Relaxed structures from a DFT study of Cr on Ga's site at the perfect basal screw dislocation in GaN (P63mc)

They can include metastable forms and reference structures, such as a clean host or a free molecule. Learned potentials proposed many of the starting structures, and made any amorphous part.

The defect in the perfect supercell (CrGa287N288, charge -1, net moment 4 μB), relaxed in r2SCAN:
576
Lattice="16.5425 -15.5511 0 16.5425 15.5511 0 0 0 12.7345" pbc="T T T"
N 18.383 -13.559 0.001
Ga 14.707 -12.969 0
N 14.701 -11.01 0
N 20.226 -11.006 0
Ga 12.866 -10.374 0
Ga 18.381 -10.386 0
N 12.864 -8.419 0
N 18.381 -8.423 0
N 23.897 -8.419 0
Ga 9.188 -7.78 0
Ga 14.703 -7.783 0
Ga 20.218 -7.787 0
N 9.19 -5.827 0
N 14.703 -5.828 0
N 20.219 -5.83 0
N 25.733 -5.827 0
Ga 7.35 -5.185 0
Ga 12.865 -5.19 0
Ga 18.38 -5.194 0
Ga 23.895 -5.19 0
N 7.353 -3.235 -0.001
N 12.867 -3.236 0
N 18.38 -3.238 0
N 23.893 -3.236 0
N 29.404 -3.236 0
Ga 3.698 -2.582 -0.001
Ga 9.189 -2.595 0
Ga 14.705 -2.599 0
Ga 20.218 -2.6 0
Ga 25.732 -2.597 0
N 9.199 -0.643 0
N 14.707 -0.645 0
N 20.217 -0.646 0
N 25.727 -0.644 0
N 31.235 -0.644 0.001
Cr 1.847 -0.012 0.003
Ga 7.353 -0.008 -0.001
Ga 12.868 -0.006 0
Ga 18.38 -0.007 0
Ga 23.892 -0.006 0
Ga 29.407 -0.006 0
N 7.358 1.949 -0.001
N 12.869 1.948 0
N 18.38 1.946 0
N 23.891 1.948 0
N 29.403 1.949 0
Ga 3.672 2.577 -0.001
Ga 9.191 2.585 0
Ga 14.706 2.586 0
Ga 20.217 2.586 0
Ga 25.73 2.587 0
N 9.194 4.54 0
N 14.707 4.539 0
N 20.218 4.538 0
N 25.73 4.54 0
Ga 7.354 5.177 0
Ga 12.868 5.178 0
Ga 18.38 5.18 0
Ga 23.893 5.178 0
N 12.867 7.13 0
N 18.38 7.13 0
N 23.893 7.13 0
Ga 9.192 7.77 0
Ga 14.705 7.77 0
Ga 20.216 7.776 0
N 14.703 9.719 0
N 20.217 9.726 0
Ga 12.868 10.364 0
Ga 18.381 10.386 0
N 18.381 12.342 0.001
Ga 14.705 12.957 0
N 15.615 -13.6 1.596
Ga 17.463 -12.975 1.587
N 11.944 -11.01 1.592
N 17.458 -11.006 1.597
Ga 15.623 -10.377 1.592
Ga 21.139 -10.376 1.591
N 10.107 -8.419 1.592
N 15.621 -8.419 1.592
N 21.14 -8.419 1.593
Ga 11.946 -7.782 1.592
Ga 17.462 -7.787 1.591
Ga 22.977 -7.783 1.592
N 6.435 -5.83 1.591
N 11.946 -5.828 1.592
N 17.461 -5.83 1.592
N 22.976 -5.828 1.592
Ga 10.108 -5.188 1.591
Ga 15.623 -5.192 1.592
Ga 21.138 -5.192 1.591
Ga 26.653 -5.188 1.592
N 4.602 -3.244 1.599
N 10.111 -3.236 1.591
N 15.624 -3.238 1.591
N 21.137 -3.238 1.592
N 26.649 -3.236 1.592
Ga 6.434 -2.589 1.594
Ga 11.947 -2.597 1.591
Ga 17.461 -2.6 1.591
Ga 22.975 -2.599 1.592
Ga 28.489 -2.595 1.592
N 6.463 -0.641 1.606
N 11.952 -0.644 1.592
N 17.462 -0.646 1.591
N 22.972 -0.645 1.592
N 28.48 -0.642 1.592
Ga 4.606 -0.008 1.588
Ga 10.112 -0.006 1.592
Ga 15.624 -0.007 1.591
Ga 21.136 -0.007 1.592
Ga 26.648 -0.005 1.592
Ga 32.16 -0.009 1.6
N 10.114 1.949 1.592
N 15.625 1.946 1.591
N 21.136 1.947 1.592
N 26.646 1.949 1.592
N 4.605 1.952 1.595
Ga 6.435 2.584 1.592
Ga 11.949 2.586 1.591
Ga 17.462 2.586 1.591
Ga 22.974 2.586 1.592
Ga 28.488 2.586 1.591
N 6.439 4.542 1.592
N 11.95 4.539 1.592
N 17.462 4.538 1.591
N 22.973 4.539 1.592
Ga 10.111 5.178 1.591
Ga 15.625 5.18 1.592
Ga 21.136 5.18 1.591
Ga 26.65 5.179 1.592
N 10.111 7.132 1.592
N 15.625 7.131 1.592
N 21.136 7.131 1.591
Ga 11.949 7.771 1.592
Ga 17.463 7.776 1.59
Ga 22.974 7.771 1.591
N 11.947 9.723 1.592
N 17.462 9.726 1.59
Ga 15.622 10.363 1.592
Ga 21.138 10.364 1.593
N 15.612 12.306 1.593
Ga 17.45 12.969 1.609
N 0.852 -0.668 1.694
N 18.381 -13.599 3.189
Ga 14.702 -12.967 3.184
N 14.7 -11.01 3.185
N 20.22 -11.01 3.184
Ga 12.865 -10.374 3.184
Ga 18.38 -10.377 3.183
N 12.864 -8.419 3.184
N 18.381 -8.419 3.184
N 23.897 -8.419 3.184
Ga 9.188 -7.78 3.183
Ga 14.704 -7.783 3.183
Ga 20.219 -7.784 3.183
N 9.19 -5.828 3.184
N 14.704 -5.828 3.184
N 20.219 -5.828 3.184
N 25.733 -5.827 3.184
Ga 7.351 -5.187 3.183
Ga 12.866 -5.19 3.183
Ga 18.38 -5.193 3.183
Ga 23.895 -5.19 3.184
N 7.357 -3.236 3.185
N 12.867 -3.236 3.183
N 18.38 -3.238 3.183
N 23.893 -3.236 3.184
N 29.404 -3.236 3.185
Ga 3.675 -2.593 3.182
Ga 9.191 -2.596 3.184
Ga 14.705 -2.599 3.183
Ga 20.218 -2.6 3.183
Ga 25.732 -2.597 3.184
N 3.681 -0.644 3.187
N 9.204 -0.643 3.188
N 14.707 -0.645 3.183
N 20.217 -0.646 3.183
N 25.727 -0.644 3.184
N 31.216 -0.641 3.198
Ga 1.831 -0.008 3.183
Ga 7.364 -0.003 3.188
Ga 12.869 -0.006 3.183
Ga 18.38 -0.007 3.183
Ga 23.891 -0.006 3.183
Ga 29.396 -0.003 3.189
N 12.87 1.948 3.183
N 18.38 1.946 3.183
N 23.891 1.948 3.184
N 7.36 1.952 3.186
N 29.4 1.952 3.186
Ga 3.675 2.582 3.179
Ga 9.194 2.588 3.184
Ga 14.706 2.586 3.183
Ga 20.217 2.586 3.183
Ga 25.73 2.587 3.184
N 9.195 4.542 3.184
N 14.706 4.539 3.183
N 20.218 4.539 3.183
N 25.73 4.54 3.184
Ga 7.354 5.178 3.183
Ga 12.868 5.179 3.183
Ga 18.38 5.18 3.183
Ga 23.893 5.179 3.184
N 12.868 7.131 3.184
N 18.38 7.131 3.183
N 23.893 7.131 3.184
Ga 9.192 7.77 3.184
Ga 14.706 7.771 3.184
Ga 20.218 7.771 3.184
N 14.704 9.721 3.185
N 20.22 9.719 3.185
Ga 12.868 10.365 3.184
Ga 18.382 10.364 3.185
N 18.384 12.307 3.191
Ga 14.702 12.962 3.183
N 15.621 -13.602 4.776
Ga 17.462 -12.967 4.774
N 11.943 -11.009 4.776
N 17.46 -11.009 4.777
Ga 15.622 -10.375 4.776
Ga 21.137 -10.375 4.774
N 10.107 -8.419 4.775
N 15.622 -8.419 4.776
N 21.139 -8.419 4.776
Ga 11.946 -7.782 4.775
Ga 17.462 -7.784 4.775
Ga 22.976 -7.782 4.775
N 6.433 -5.828 4.775
N 11.947 -5.828 4.775
N 17.461 -5.829 4.775
N 22.976 -5.828 4.775
Ga 10.108 -5.189 4.775
Ga 15.623 -5.191 4.775
Ga 21.137 -5.191 4.775
Ga 26.653 -5.188 4.776
N 4.598 -3.236 4.776
N 10.113 -3.236 4.776
N 15.624 -3.237 4.775
N 21.136 -3.237 4.775
N 26.648 -3.236 4.776
Ga 6.434 -2.594 4.775
Ga 11.949 -2.598 4.775
Ga 17.462 -2.6 4.775
Ga 22.974 -2.598 4.775
Ga 28.488 -2.595 4.776
N 0.919 -0.64 4.795
N 6.44 -0.642 4.777
N 11.955 -0.644 4.777
N 17.463 -0.646 4.775
N 22.971 -0.645 4.775
N 28.475 -0.643 4.781
Ga 4.596 -0.005 4.773
Ga 10.116 -0.004 4.777
Ga 15.625 -0.007 4.775
Ga 21.135 -0.007 4.775
Ga 26.644 -0.005 4.778
Ga 32.166 -0.009 4.773
N 10.115 1.95 4.776
N 15.625 1.947 4.775
N 21.135 1.947 4.775
N 26.645 1.949 4.776
N 4.599 1.95 4.775
Ga 6.434 2.586 4.775
Ga 11.951 2.587 4.776
Ga 17.462 2.586 4.775
Ga 22.973 2.586 4.775
Ga 28.486 2.587 4.776
N 6.436 4.542 4.776
N 11.951 4.54 4.776
N 17.462 4.538 4.775
N 22.973 4.539 4.775
Ga 10.112 5.179 4.776
Ga 15.625 5.179 4.775
Ga 21.136 5.178 4.775
Ga 26.649 5.179 4.776
N 10.111 7.132 4.776
N 15.624 7.13 4.776
N 21.137 7.13 4.776
Ga 11.949 7.772 4.775
Ga 17.462 7.772 4.776
Ga 22.974 7.772 4.775
N 11.947 9.724 4.776
N 17.461 9.721 4.776
Ga 15.625 10.367 4.775
Ga 21.136 10.366 4.775
N 15.623 12.317 4.775
Ga 17.464 12.963 4.776
N 18.383 -13.597 6.367
Ga 14.704 -12.968 6.367
N 14.701 -11.011 6.367
N 20.22 -11.009 6.367
Ga 12.865 -10.374 6.367
Ga 18.38 -10.376 6.367
N 12.865 -8.419 6.367
N 18.381 -8.419 6.367
N 23.897 -8.418 6.367
Ga 9.188 -7.78 6.367
Ga 14.704 -7.783 6.367
Ga 20.219 -7.784 6.367
N 9.19 -5.828 6.367
N 14.704 -5.828 6.367
N 20.219 -5.828 6.367
N 25.733 -5.827 6.367
Ga 7.351 -5.187 6.367
Ga 12.866 -5.19 6.367
Ga 18.38 -5.192 6.367
Ga 23.895 -5.19 6.367
N 7.355 -3.235 6.367
N 12.869 -3.237 6.367
N 18.38 -3.237 6.367
N 23.892 -3.237 6.367
N 29.407 -3.234 6.367
Ga 3.676 -2.593 6.367
Ga 9.191 -2.596 6.367
Ga 14.706 -2.599 6.367
Ga 20.218 -2.599 6.367
Ga 25.731 -2.597 6.367
N 3.682 -0.641 6.366
N 9.197 -0.643 6.367
N 14.709 -0.645 6.367
N 20.217 -0.646 6.367
N 25.722 -0.644 6.368
N 31.24 -0.641 6.368
Ga 1.839 -0.002 6.368
Ga 7.355 -0.004 6.366
Ga 12.872 -0.006 6.367
Ga 18.38 -0.007 6.367
Ga 23.889 -0.006 6.367
Ga 29.406 -0.005 6.368
N 12.871 1.948 6.367
N 18.38 1.946 6.367
N 23.89 1.948 6.367
N 29.404 1.95 6.367
N 7.357 1.95 6.367
Ga 3.677 2.586 6.367
Ga 9.193 2.587 6.367
Ga 14.707 2.586 6.367
Ga 20.217 2.586 6.367
Ga 25.729 2.588 6.367
N 9.193 4.542 6.367
N 14.707 4.539 6.367
N 20.218 4.538 6.367
N 25.729 4.541 6.367
Ga 7.353 5.178 6.367
Ga 12.869 5.18 6.367
Ga 18.381 5.179 6.367
Ga 23.892 5.179 6.367
N 12.868 7.132 6.367
N 18.381 7.13 6.367
N 23.893 7.131 6.367
Ga 9.192 7.771 6.367
Ga 14.706 7.773 6.367
Ga 20.218 7.772 6.367
N 14.705 9.724 6.367
N 20.219 9.722 6.367
Ga 12.868 10.365 6.367
Ga 18.38 10.366 6.367
N 18.382 12.314 6.367
Ga 14.706 12.959 6.367
N 0.92 -0.64 7.942
N 15.621 -13.602 7.959
Ga 17.462 -12.967 7.961
N 11.943 -11.009 7.958
N 17.46 -11.009 7.958
Ga 15.622 -10.376 7.959
Ga 21.138 -10.375 7.96
N 10.107 -8.419 7.959
N 15.622 -8.419 7.959
N 21.139 -8.419 7.959
Ga 11.946 -7.782 7.959
Ga 17.462 -7.784 7.959
Ga 22.977 -7.782 7.959
N 6.433 -5.828 7.958
N 11.947 -5.828 7.959
N 17.461 -5.829 7.959
N 22.976 -5.828 7.959
Ga 10.108 -5.189 7.959
Ga 15.623 -5.191 7.959
Ga 21.137 -5.191 7.959
Ga 26.653 -5.188 7.959
N 4.598 -3.236 7.957
N 10.113 -3.236 7.958
N 15.624 -3.237 7.959
N 21.136 -3.237 7.959
N 26.648 -3.236 7.958
Ga 6.434 -2.594 7.959
Ga 11.949 -2.598 7.958
Ga 17.462 -2.6 7.959
Ga 22.974 -2.598 7.959
Ga 28.489 -2.595 7.959
N 6.441 -0.642 7.956
N 11.955 -0.644 7.957
N 17.463 -0.646 7.959
N 22.971 -0.645 7.96
N 28.476 -0.643 7.955
Ga 4.597 -0.005 7.96
Ga 10.116 -0.004 7.956
Ga 15.625 -0.007 7.959
Ga 21.135 -0.007 7.959
Ga 26.645 -0.005 7.957
Ga 32.167 -0.009 7.962
N 10.115 1.95 7.957
N 15.625 1.947 7.959
N 21.135 1.947 7.959
N 26.646 1.949 7.958
N 4.599 1.951 7.958
Ga 6.434 2.586 7.959
Ga 11.951 2.587 7.958
Ga 17.462 2.586 7.959
Ga 22.973 2.586 7.959
Ga 28.487 2.587 7.958
N 6.436 4.542 7.958
N 11.951 4.54 7.958
N 17.462 4.538 7.959
N 22.973 4.539 7.959
Ga 10.112 5.179 7.958
Ga 15.625 5.179 7.959
Ga 21.136 5.178 7.959
Ga 26.649 5.179 7.959
N 10.112 7.133 7.959
N 15.624 7.13 7.958
N 21.137 7.13 7.958
Ga 11.949 7.772 7.959
Ga 17.462 7.772 7.959
Ga 22.974 7.772 7.959
N 11.947 9.724 7.959
N 17.461 9.721 7.958
Ga 15.625 10.367 7.96
Ga 21.137 10.365 7.959
N 15.623 12.317 7.96
Ga 17.465 12.963 7.959
N 18.382 -13.599 9.546
N 14.7 -11.01 9.549
N 18.381 -8.419 9.55
N 7.357 -3.237 9.548
N 29.404 -3.236 9.55
Ga 9.192 -2.596 9.549
N 3.683 -0.644 9.545
N 9.205 -0.643 9.545
N 31.219 -0.641 9.539
Ga 7.365 -0.003 9.544
Ga 29.398 -0.004 9.546
N 7.361 1.952 9.547
N 29.401 1.952 9.549
Ga 9.194 2.588 9.549
N 14.704 9.721 9.549
N 20.22 9.719 9.549
Ga 18.382 10.364 9.55
N 18.385 12.307 9.544
Ga 14.703 -12.967 9.552
N 20.22 -11.01 9.55
Ga 12.865 -10.374 9.551
Ga 18.38 -10.377 9.552
N 12.864 -8.419 9.551
N 23.897 -8.419 9.55
Ga 9.188 -7.78 9.551
Ga 14.704 -7.783 9.551
Ga 20.219 -7.784 9.551
N 9.19 -5.828 9.55
N 14.704 -5.828 9.551
N 20.219 -5.828 9.551
N 25.733 -5.827 9.551
Ga 7.351 -5.187 9.551
Ga 12.866 -5.19 9.551
Ga 18.38 -5.193 9.551
Ga 23.895 -5.19 9.551
N 12.867 -3.236 9.551
N 18.38 -3.238 9.551
N 23.893 -3.236 9.551
Ga 3.676 -2.593 9.552
Ga 14.705 -2.599 9.551
Ga 20.218 -2.6 9.551
Ga 25.732 -2.597 9.551
N 14.707 -0.645 9.551
N 20.217 -0.646 9.551
N 25.727 -0.643 9.551
Ga 1.833 -0.008 9.553
Ga 12.869 -0.006 9.55
Ga 18.38 -0.007 9.551
Ga 23.891 -0.006 9.551
N 12.87 1.948 9.55
N 18.38 1.946 9.551
N 23.891 1.948 9.551
Ga 3.675 2.582 9.554
Ga 14.706 2.586 9.551
Ga 20.217 2.586 9.551
Ga 25.73 2.587 9.551
N 9.195 4.542 9.55
N 14.706 4.539 9.551
N 20.218 4.539 9.551
N 25.73 4.54 9.551
Ga 7.354 5.178 9.551
Ga 12.868 5.179 9.551
Ga 18.38 5.18 9.551
Ga 23.893 5.179 9.551
N 12.868 7.131 9.551
N 18.38 7.131 9.552
N 23.893 7.131 9.55
Ga 9.192 7.77 9.551
Ga 14.706 7.772 9.55
Ga 20.218 7.771 9.55
Ga 12.868 10.365 9.551
Ga 14.703 12.962 9.552
N 0.859 -0.667 11.046
N 15.616 -13.6 11.14
Ga 17.465 -12.975 11.149
N 11.944 -11.01 11.143
N 17.458 -11.007 11.138
Ga 15.623 -10.377 11.142
Ga 21.139 -10.376 11.143
N 10.107 -8.419 11.143
N 15.621 -8.419 11.143
N 21.14 -8.418 11.142
Ga 11.946 -7.782 11.143
Ga 17.462 -7.787 11.144
Ga 22.977 -7.783 11.142
N 6.435 -5.83 11.142
N 11.946 -5.828 11.142
N 17.461 -5.83 11.143
N 22.976 -5.828 11.143
Ga 10.108 -5.188 11.143
Ga 15.623 -5.192 11.143
Ga 21.138 -5.192 11.143
Ga 26.653 -5.188 11.143
N 4.603 -3.244 11.134
N 10.111 -3.236 11.142
N 15.624 -3.238 11.143
N 21.137 -3.238 11.143
N 26.649 -3.236 11.142
Ga 6.434 -2.589 11.139
Ga 11.947 -2.597 11.142
Ga 17.461 -2.6 11.143
Ga 22.975 -2.599 11.143
Ga 28.489 -2.595 11.142
N 6.464 -0.641 11.126
N 11.952 -0.644 11.142
N 17.462 -0.646 11.143
N 22.972 -0.645 11.143
N 28.48 -0.642 11.142
Ga 4.607 -0.008 11.143
Ga 10.112 -0.006 11.142
Ga 15.624 -0.007 11.143
Ga 21.136 -0.007 11.143
Ga 26.648 -0.005 11.143
Ga 32.164 -0.009 11.137
N 10.114 1.949 11.142
N 15.625 1.946 11.143
N 21.136 1.947 11.143
N 26.647 1.949 11.143
N 4.605 1.952 11.138
Ga 6.436 2.585 11.141
Ga 11.949 2.586 11.142
Ga 17.462 2.586 11.143
Ga 22.974 2.586 11.143
Ga 28.488 2.586 11.143
N 6.439 4.542 11.142
N 11.95 4.539 11.142
N 17.462 4.538 11.143
N 22.973 4.539 11.143
Ga 10.111 5.178 11.143
Ga 15.625 5.18 11.143
Ga 21.136 5.18 11.143
Ga 26.65 5.178 11.143
N 10.111 7.132 11.143
N 15.625 7.131 11.142
N 21.136 7.131 11.143
Ga 11.949 7.771 11.143
Ga 17.463 7.776 11.144
Ga 22.974 7.771 11.143
N 11.947 9.723 11.142
N 17.463 9.726 11.145
Ga 15.622 10.364 11.143
Ga 21.138 10.364 11.14
N 15.613 12.307 11.142
Ga 17.451 12.969 11.126
N 3.803 -0.667 12.73
